{"formula": "bare Mo(110) surface", "case": "reaction MoCl5 → MoCl4* + Cl* at a full inhibitor layer of phenylphosphonic acid (bound by PhPO3H2 → PC6H6O3* + ½ H2; 2.0 per nm²), less one molecule per cell,, at a gas pressure of 10 Pa, in a 1.54 nm² simulation cell", "xc": "transition-state theory on rev-vdW-DF2//r2SCAN+rVV10", "remark": "not checked against measurements; its electronic state is in doubt; with estimated vibrations", "log10 of forward reaction events per site per second at 400 °C, disregarding the reverse reaction": 4.1}
{"formula": "amorphous HfO2 with 6.7 OH per nm²", "case": "reaction Hf(NO3)4 → Hf(NO3)3* + NO3* at a full inhibitor layer of acetic acid (bound by AcOH + OH* → C2H3O2* + H2O; 6.7 per nm²), 1.19 nm² cell, gas at 10 Pa", "xc": "transition-state theory on optB88-vdW//r2SCAN+rVV10", "remark": "not checked against measurements; a higher saddle may lie on the way; a surface atom is drawn up, over an unknown barrier; no saddle was found; one patch of a glass that a learned potential made; the products lie above the transition state; with estimated vibrations", "log10 of forward reaction events per site per second at 250 °C, disregarding the reverse reaction": -7.6}
{"formula": "clean TiN(100)", "case": "reaction [C4H10N]* + MoO2Cl2 → Cl* + [C4H10N]MoO2Cl* at a full inhibitor layer of butylamine (bound by BuNH2 → C4H10N* + ½ H2; 5.6 per nm²), less one molecule per cell,, at a gas pressure of 10 Pa, in a 1.78 nm² simulation cell", "xc": "transition-state theory on rev-vdW-DF2//r2SCAN+rVV10", "remark": "not checked against measurements; from a constrained structure, not a true saddle; no saddle was found; with estimated vibrations", "log10 of forward reaction events per site per second at 400 °C, disregarding the reverse reaction": 4.2}
{"formula": "bare Cu(111) surface", "case": "reaction C12H28NSi* → CH2* + C11H26NSi* at a full inhibitor layer of (dimethylamino)dimethyl(octyl)silane (bound by SiMe2(nOct)(NMe2) → SiC12H28N* + ½ H2; 1.3 per nm²), lateral cell area: 1.48 nm²", "xc": "transition-state theory on optB88-vdW//r2SCAN+rVV10", "remark": "r2SCAN+rVV10 missed its lab check on layers' densities and losses; counts from a higher form of the layer; no saddle was found; with estimated vibrations", "log10 of forward reaction events per site per second at 250 °C, disregarding the reverse reaction": -2.3}
{"formula": "amorphous MoO3 with 4.1 OH per nm² (a model of molybdenum's native oxide), carrying the product of Ru(dmbd)(CO)3 → Ru(dmbd)(CO)2* + CO", "case": "reaction Ru(dmbd)(CO)2* + H2 → RuH(dmbd)(CO)2* + H* (with that H on an atom that held the fragment), 1.46 nm² cell, gas at 10 Pa", "xc": "transition-state theory on HSE06-D3(BJ)//r2SCAN+rVV10", "remark": "not checked against measurements; a structure isn't fully relaxed; from a constrained structure, not a true saddle; its electronic state is in doubt; one patch of a glass that a learned potential made; the adsorbed and transition states count from slightly different forms of the surface; the precursor's own reaction is doubtful; the reference surface relaxed to a lower form; with estimated vibrations", "log10 of forward reaction events per site per second at 250 °C, disregarding the reverse reaction": -3.1}
{"formula": "bare W(110) surface", "case": "reaction HfCl4 → HfCl3* + Cl* at a full inhibitor layer of 1,3-dimethylimidazol-2-ylidene (bound by IMe → C5H7N2* + ½ H2; 3.4 per nm²), at a gas pressure of 10 Pa, in a 1.48 nm² simulation cell", "xc": "transition-state theory on r2SCAN+rVV10", "remark": "not checked against measurements; from a constrained structure, not a true saddle; the inhibitors move aside, over an unknown barrier; the top may be a constrained point on the way into the layer; with estimated vibrations", "log10 of forward reaction events per site per second at 250 °C, disregarding the reverse reaction": 0.4}
{"formula": "bare Ru(0001) surface", "case": "reaction Ru(tmm)(CO)3 → Ru(tmm)(CO)2* + CO* (Ru(tmm)(CO)3 = tricarbonyl(trimethylenemethane)ruthenium) at a full inhibitor layer of phenylphosphonic acid (bound by PhPO3H2 → PC6H6O3* + ½ H2; 1.9 per nm²), less one molecule per cell,, at a gas pressure of 10 Pa, in a 1.57 nm² simulation cell", "xc": "transition-state theory on rev-vdW-DF2//r2SCAN+rVV10", "remark": "not checked against measurements; from a constrained structure, not a true saddle; no saddle was found; with estimated vibrations", "log10 of forward reaction events per site per second at 250 °C, disregarding the reverse reaction": 4.2}